Calculated properties

rubidium indium arsenide (RbInAs) [C2/m], Pb(In), 1 in 12 by PET-MAD-S 1.6 (machine-learned potential) => substitution energy 0.76 eV
Y2Mo2O7 [I41/amd], C substituting for O (next to 4 Y), 1 in 28 by r2SCAN (remark: doubtful: it includes the strain energy of another functional's geometry) => substitution energy 8.86 eV
lanthanum scandium oxide (La3ScO) [R-3m], S(O), 1 in 7 by r2SCAN => substitution energy 2.41 eV
Ga8TeSe3S4 [P1], Br(Se) (site 2 of 3), 1 in 6 by HSE06+D3(BJ) (remark: doubtful: it includes the strain energy of another functional's geometry) => substitution energy 1.16 eV
HfMoSn2Se8, Bi substituting for Sn in a sheet, 1 in 6 by HSE06 (remark: doubtful: a reported test of magnetic order or of stability may not show what is said of it) => substitution energy -0.26 eV
AgCuSn intermetallic [F-43m], Pb(Ag), 1 in 8 by PBEsol => substitution energy 0.17 eV
PdNi4In intermetallic [F-43m], Ga(In), 1 in 4 by PET-MAD-S 1.6 (machine-learned potential) => substitution energy 0.35 eV
NbCr4Ga intermetallic [F-43m], Sn(Ga), 1 in 4 by r2SCAN+rVV10 => substitution energy 0.20 eV
Ba3PAs [Cmmm], Ge(As) (4-fold site), 1 in 6 by PET-OMat-S (machine-learned potential) => substitution energy 1.73 eV
Ge2SbS3 [P-1], Te substituting for Sb, 1 in 6 by LDA (remark: doubtful: it includes the strain energy of another functional's geometry) => substitution energy 0.48 eV
In5NAs4 [I-4], Hg(In) (next to 4 As), 1 in 20 by HSE06 => substitution energy 1.73 eV
Ti2GaN MAX phase, Sn(Ti), 1 in 16 by PET-OMat-S (machine-learned potential) => substitution energy 4.36 eV
K4Cu2SbBi [Amm2], Si(Sb), 1 in 4 by r2SCAN => substitution energy 2.08 eV
Nb6C3N [R3], P(C) (site 1 of 3), 1 in 12 by HSE06 => substitution energy 1.13 eV
rubidium cadmium germanide (Rb2CdGe) [Cmcm], Bi(Ge), 1 in 8 by HSE06 (remark: doubtful) => substitution energy -0.65 eV
Sr3Ga2As4 [C2/c], La substituting for Sr (6-fold site), 1 in 12 by PBEsol => substitution energy 0.24 eV
Al6As5Sb [Pmm2], Ge(Al) (site 1 of 4), 1 in 12 by PBEsol+D3(BJ) (remark: doubtful: it includes the strain energy of another functional's geometry) => substitution energy 1.35 eV
YPtPdIn [P63mc], Sr substituting for Y, 1 in 8 by r2SCAN+SOC (remark: doubtful: it includes the strain energy of another functional's geometry) => substitution energy 1.33 eV
cobalt indium selenide (Co4InSe8) [F-43m], Bi(In), 1 in 4 by optB88-vdW (remark: doubtful: it includes the strain energy of another functional's geometry) => substitution energy 1.22 eV
scandium aluminum nitride (Sc6Al2N) [Fm-3m], Pb(Al), 1 in 8 by PBEsol => substitution energy -0.29 eV
Au3Ag2Bi3 [P63/mcm], In substituting for Ag, 1 in 8 by r2SCAN => substitution energy -0.16 eV
Ag2CdSnS2Se2 [Fmm2], Br(S), 1 in 8 by r2SCAN => substitution energy 0.33 eV
Mg3Y3CuZnAl [P-6], Sc substituting for Y, 1 in 9 by PBEsol => substitution energy 0.26 eV
delafossite CuAlO2 [R-3m], Zn substituting for Al, 1 in 7 by PET-OMat-S (machine-learned potential) => substitution energy 4.37 eV
orthorhombic perovskite KNbO3, Ru(Nb), 1 in 8 by HSE06 => substitution energy 7.17 eV
L12 TiPt3, Ru(Ti), 1 in 8 by LDA (remark: doubtful) => substitution energy 4.28 eV
RuNi3Si8 [Fmmm], Ga substituting for Si, 1 in 16 by optB88-vdW (remark: doubtful: it includes the strain energy of another functional's geometry) => substitution energy 0.17 eV
LaY2Ni4Zn2 intermetallic [C2/m], Ti(Y), 1 in 8 by r2SCAN+SOC (remark: doubtful: it includes the strain energy of another functional's geometry) => substitution energy 0.94 eV
Cs2SnCl2At2 [I4/mmm], Ga(Sn), 1 in 5 by r2SCAN+D3(BJ) => substitution energy 0.58 eV
Sr2PtCu3Ge4 [C222], Bi substituting for Ge (site 3 of 3), 1 in 12 by r2SCAN (remark: doubtful) => substitution energy 0.27 eV
In3AlAs2Sb2 [P3m1], Se substituting for Sb (site 2 of 2), 1 in 8 by PBEsol (remark: doubtful) => substitution energy -0.50 eV
scheelite-type CaMoO4, substitutional vanadium impurity at the Mo site, 1 in 8 by LDA (remark: doubtful: it includes the strain energy of another functional's geometry) => substitution energy 1.63 eV